PBE0-D3(BJ) on r2SCAN+rVV10 geometries run on Hf2Si2O5N2 glass, reaction Si-N + H2 → Si-H + H-N of one molecule with one Si-N bond, at one 1.71 Å bond picked for a low transition state, with the attacked Si bonded to 2 O and 2 N, and the leaving N to 1 Si and 3 Hf at angles of 84°, 123° and 134° to the bond (remark: barely checked against measurements; a learned potential made the glass; other bonds change too; probably about 0.2 eV too low, to judge by coupled cluster on molecules; the search is unsure in glasses with a metal; the attacked bond doesn't fully break; a higher saddle may lie on the way) finished: TS energy (relative to the isolated molecule and bare glass) = 1.24 eV, activation energy E_a from the lowest-energy pre-reaction state at the bond = 1.22 eV
DD-PBE0 on HSE06 geometries run on A-type La2O3, N-for-O substitution neighboring a Si-for-La substitution, charge -1, spin 1/2, on the O site with 4 La at a mean 2.39 Å, about C1 symmetry, nucleus: La with 7 O at 2.41 to 2.94 Å, with the most spin (remark: this charge is never the stable one; the cell is far too small for this state) finished: Voronoi atomic spin population ρ = 0.129 electrons
HISS run on near-interfacial O_i defect in an a-HfO2/a-Al2O3 stack, 3.2 Å into the amorphous HfO2 from interface 2, bonded to 1 Al + 1 Hf + 1 O at charge +2, bonded to 1 Al + 2 Hf at charge -2 (remark: one site in one model; its depth differs with its charge; the same calculation in HSE06 missed its lab check) finished: defect effective U parameter centered on charge state -1 = -1.06 eV
LAK on r2SCAN geometries run on amorphous In-Ga oxide (In:Ga = 1:5), O atom (bonded to 3 Ga at 1.85 to 1.93 Å), defect-free, quenched sample 4 (remark: such values missed their lab check; a learned potential made the glass) finished: C_Q(¹⁷O) = 6.53 MHz
RPBE//r2SCAN+rVV10 run on Ge(100)-(2×1) + 1 Cl per dimer atom + 0.8 O/nm², 1.28 nm² cell (remark: a rebuilt layer, which a real surface needn't reach; r2SCAN+rVV10 missed its lab check on level shifts) finished: shift of the vacuum level from the unmodified surface, relative to the potential deep in the slab = 0.05 eV
HSE06 on r2SCAN geometries run on amorphous In-Ga-Zn oxide (In:Ga:Zn = 10:1:1), O atom (bonded to 3 In and 1 Zn; 3.16 Å from the defect) at an O vacancy (charge +2; the missing O was bonded to 2 In and 1 Zn; nearest metals In at 2.4 Å, Zn at 2.5 Å, In at 2.6 Å, In at 3.3 Å and In at 3.6 Å) (remark: such values missed their lab check; a learned potential made the glass; the structure isn't a minimum in HSE06; includes a lasting rearrangement of the glass) finished: C_Q(¹⁷O) = -4.00 MHz
HSE06 ΔSCF on r2SCAN geometries run on amorphous 3:2:1 indium-gallium-zinc oxide, O atom (neighbours Ga at 1.86 Å (which has 4 O), Zn at 1.92 Å (4 O), In at 2.15 Å (5 O); 2.91 Å from the defect) at an O vacancy (charge 0; the missing O was bonded to 3 In; nearest metals In at 1.7 Å, In at 2.0 Å, In at 2.3 Å, Ga at 3.0 Å and Ga at 3.5 Å) (remark: not checked against measurements; a learned potential made the glass) finished: core-electron binding energy shift ΔCEBE of O 1s from the O mean in the defect-free film = 0.00 eV
DFT (r2SCAN) run on rutile GeO2 (space group P42/mnm), Ga on Ge's site next to Si on Ge's site, in its lowest form at each charge (remark: not checked against measurements) finished: min eig(P_ij), elastic dipole tensor, q = -1, E_F − E_VBM = 0 (positive for expansion) = -4.6 eV, middle principal elastic dipole moment at charge -1, Fermi level at VBM (sign convention: positive expands the crystal) = -4.0 eV, highest elastic dipole principal value for the defect with charge -1, Fermi level at the top of the valence band (expansion positive) = -0.2 eV
DFT (r2SCAN) run on β-Si3N4 (space group P63/m), P on Si's site next to interstitial O, charge 0, Cs symmetry, local vibrational mode: the highest of 3, mainly a stretch of P-O finished: proportion of the vibrational mode's kinetic energy localised on the oxygen of the defect = 0.60, proportion of the vibrational mode's kinetic energy localised on the phosphorus of the defect = 0.33, angle of the mode eigenvector to the crystallographic c axis at the defect's oxygen atom = 90 degrees
r2SCAN on HSE06 geometries run on AlN, Hf-for-Al substitution neighboring a H interstitial defect, charge -1, spin 1/2, about C1 symmetry, nucleus: Al with 4 N at 1.88 to 1.90 Å, 3.2 Å from the atom with the most spin (remark: the sign means little, as η is near 1) finished: quadrupole coupling constant C_Q(²⁷Al) = 1.88 MHz
DFT (r2SCAN) run on AsGa, Te-for-As substitution neighboring a missing As atom, charge +2 finished: Bader charge of one Ga atom 1.6 Å from the defect center = 0.38 e, Ga Bader charge (mean of 2 atoms, 3.4 Å from defect centre) = 0.65 e, As Bader charge (mean of 2 atoms, 3.4 Å from defect centre) = -0.67 e, Ga Bader charge (mean of 2 atoms, 3.5 Å from defect centre) = 0.61 e, As Bader charge (mean of 2 atoms, 3.6 Å from defect centre) = -0.65 e, Bader charge of one Ga atom 3.8 Å from the defect center = 0.49 e
DFT (PBEsol) run on a-Al2O3 terminated by OH at an areal density of 7.2 nm⁻², band of the O-H stretch of OH bonded to Al (the lower in wavenumber of 2 such; one mode per cell) at the reacting site before the step O-H* + HfCl4 → O-HfCl3* + HCl, 1.1 nm² cell (remark: not checked against measurements; one small patch, and a learned potential made the glass; other bonds also changed, which the equation doesn't show; rough, from few k-points) finished: IR intensity per cell summed over both in-plane directions = 15 km/mol
HSE06 ΔSCF run on a-SiO2 on a-InGaZnO4, Zn atom (bonded to 1 N at 1.91 Å and 3 O at 1.92 to 2.08 Å; bonded to the added N; 0.5 Å into the amorphous InGaZnO4 from the interface) at an O vacancy with added N (charge +1; 0.3 Å into the amorphous InGaZnO4 from the interface) in a stack (remark: atoms' shifts narrowly missed their lab check; one small model of the interface; includes a wider rearrangement of the stack) finished: Zn 2p chemical shift relative to the same atom in the absence of the defect = 0.39 eV
RPBE run on migration of H interstitials along the (11-22) twin boundary in TaN with the WC structure (remark: not checked against measurements) finished: segregation energy of the defect from the TaN lattice interior (negative = trapped at the boundary) = -1.44 eV
LAK on r2SCAN geometries run on GaP:Ge (F-43m, [Ge] = 1.5×10²¹ cm⁻³, 6.25% of the P sublattice), periodic array of neutral dopants, at the undoped r2SCAN lattice, no spin-orbit coupling (remark: not checked against measurements) finished: Fermi level depth below the valence band maximum (undoped host, rigid-band approximation, same hole concentration) = 0.324 eV, rigid-band density of states at the Fermi level of the undoped host at the same hole concentration = 7.6e+21 per eV per cm³
ωB97M-V/SMD//B3LYP-D4 run on breaking of the Ti-O bond by HCl(aq) in titanium silicate modeled as the cluster Ti(OSiH3)2(OH)-OSiH3, 3 further explicit waters, etchant at 1 mol/L, its parts already together, a path on which the metal first binds the new group (remark: this method missed its lab check; the metal has fewer neighbors than in many solids, so may react far more easily than its film; the metal may hold too few waters; ωB97M-V's barriers on metals are below measured ones; forms with a further bridge, which can be much lower, were left out) finished: effective activation Gibbs energy at 25 °C (maximum rise above the lowest preceding minimum, reactants and off-path minima included) = 56.4 kJ/mol, log10 of the per-bond transition state theory rate in s⁻¹ at 25 °C with 1 M preformed etchant complex = 2.9